Calculated properties

Compound	Symmetry	System	Theory	Remark	Result
PtCu6Zn	P4/mmm	-	HSE06 hybrid DFT	-	DOS within ~0.4 eV of EF 0.225 states/eV per atom
(010)-oriented Ga3Al2As3Sb2 surface	Cm	film thickness 4.1 Å	HISS+SOC	-	E_vac − E_VBM 5.79 eV
mitrofanovite Pt3Te4	R-3m	Ru substituting for Pt (next to 6 Te), 1 in 12	TM	doubtful: it includes the strain energy of another functional's geometry	ΔE_sub 0.79 eV
RbKMgH4	I4mm	-	HSE06 hybrid DFT	-	calculated largest spacing between adjacent energy levels near the Fermi level 4.355 eV; calculated electronic gap between occupied and empty levels 4.355 eV
cesium hexafluoroiodate(V)	R-3	(11-20) facet, film thickness 16.2 Å	HLE16	-	calculated min. direct gap 4.454 eV
(11-20)-oriented Si5C3 surface	P3m1	film thickness 6.3 Å	HSE03	doubtful: it includes the strain energy of another functional's geometry	surface energy 1.53 J/m^2
Ca2Au3Zn6	P31m	neutral native Au interstitial (Au_{i}), supercell of 33 atoms	optB88-vdW	-	DOS within ~0.4 eV of EF 0.387 states/eV per atom
Zr2Ti3NbN6	P3m1	Zr-site Hf (Hf_{Zr}) (site 1 of 2), substituted fraction x = 1/8	r2SCAN+SOC	-	DOS within ~0.4 eV of EF 0.391 states/eV per atom
Zn2WO4	C2/c	-	HSE06 hybrid DFT	-	calculated largest spacing between adjacent energy levels near the Fermi level 1.881 eV; calculated electronic gap between occupied and empty levels 1.881 eV
Ga6In2As7Sb	Cm	-	GW (G0W0 from r2SCAN)	-	calculated energy gap 0.81 eV
Ba2IrCuO6	Fm-3m	Cu-site Ag (Ag_{Cu}), substituted fraction x = 1/4	DFT-LDA	-	DOS within ~0.4 eV of EF 0.703 states/eV per atom; spin polarization ratio near the Fermi energy 7.83 %; M_tot per cell 11.3 μ_B; highest spin magnetic moment among all atomic sites 1.093 μ_B
BaMnRhP2	I-4m2	(100) surface, 5.9 Å film	MACE-MPA-0 (machine-learned potential)	-	surface energy 1.10 J/m^2
InSb3S2Te4	P1	sheet, 2-layer slab	HSE06+D3(BJ)	-	E_vac − E_VBM 5.61 eV
CoPt	-	(001) film, about 7 Å thick, with palladium in place of the outermost platinum	DFT-LDA	-	net magnetization 0.98 Bohr magnetons per atom
(101)-oriented Cs2PoCl2Br4 surface	I4/mmm	film thickness 18.8 Å	GGA-PBEsol	-	surface energy 0.06 J/m^2
K2Ca2AsP	P4mm	-	r2SCANh	-	calculated energy gap 2.45 eV
Ag2AlInSe4	C2	-	MS0	doubtful: it includes the strain energy of another functional's geometry	mixing energy relative to AgInSe2 and AgAlSe2 in the I-42d structure 1.819 meV atom⁻¹
MgCuP	P63mc	(10-10) surface, 10.2 Å film	GGA-PBEsol	-	surface energy 1.06 J/m^2
(001)-oriented TiV2Si6 surface	C222	film thickness 6.4 Å	HSE06 hybrid DFT	-	calculated energy gap 0.00 eV
TaTiCo5Ru	Pmm2	-	HSE06 hybrid DFT	-	calculated energy gap 0.00 eV
(100)-oriented CsRbTlSb surface	Imm2	film thickness 6.9 Å	MS-B86bl	doubtful: it includes the strain energy of another functional's geometry	surface energy 0.20 J/m^2
Sc2ZrTaNi8Ga4	Imm2	-	GGA-PBEsol	-	DOS within ~0.4 eV of EF 0.617 states/eV per atom; Hill shear modulus 64.30 GPa; polycrystalline Young's modulus (Hill) 169.9 GPa; maximum zone-centre vibrational frequency of the computational cell 284.3 1/cm; mixing energy relative to ScZrNi4Ga2 and ScTaNi4Ga2 in the P-6m2 structure 0.472 meV atom⁻¹; VRH Poisson's ratio 0.321
(11-20)-oriented Ir3Si2 surface	P-3m1	film thickness 4.0 Å	r2SCAN+SOC	-	vacuum work function 5.21 eV
(010)-oriented Ag2AsS3 surface	Imm2	film thickness 22.8 Å	r2SCAN meta-GGA	doubtful	surface energy 0.27 J/m^2